First-principles data

AgBC4P4 in P-43m
functional: hybrid DFT (HSE06)
remark: doubtful
directionally averaged hole effective mass (harmonic mean): 2.304 m₀

tetragonal K2NaGeOF5 in I4mm, tetragonal
functional: DFT (r2SCAN)
directionally averaged hole effective mass (harmonic mean): 2.584 m₀

monoclinic La2Hf2SiO9 in C2/m, monoclinic
functional: DFT (r2SCAN)
remark: doubtful
directionally averaged hole effective mass (harmonic mean): 2.486 m₀

rhombohedral CaSbSe3 in R-3, rhombohedral
functional: r2SCAN+D3(BJ)
directionally averaged hole effective mass (harmonic mean): 1.281 m₀